Calculated properties

With PBEsol on HSE06 geometries, we obtain for a hafnium atom occupying an aluminum lattice site paired with an aluminum vacancy in alpha-aluminum oxide (space group R-3c) (spin-1 center in the 0 charge state, symmetry close to C1) a total spin population on the Al atoms of -0.01 electrons, a total spin population on the Hf atoms of 0.00 electrons and a total spin population on the O atoms of 2.01 electrons.
With PBEsol on HSE06 geometries, we obtain for a lithium atom occupying an aluminum lattice site paired with a zinc atom occupying an aluminum lattice site in wurtzite aluminum nitride (0 charge state, S = 3/2, symmetry close to Cs) a total spin population on the Al atoms of 0.06 electrons, a total spin population on the Li atoms of 0.09 electrons, a total spin population on the N atoms of 2.79 electrons and a total spin population on the Zn atoms of 0.07 electrons.
Calculations on an aluminum atom occupying a hafnium lattice site paired with the hydrogen interstitial in ordered Hf0.5Zr0.5O2 (space group Pc) (polar orthorhombic phase, alternating Hf/Zr (001) layers, charge state +1, S = 1/2, approximately C1 symmetry) with PBEsol on HSE06 geometries (remark: a lower, rearranged state exists) yield a total spin population on the Al atoms of 0.00 electrons, a total spin population on the H atoms of 0.01 electrons, a total spin population on the Hf atoms of -0.01 electrons, a total spin population on the O atoms of 1.03 electrons and a total spin population on the Zr atoms of -0.01 electrons.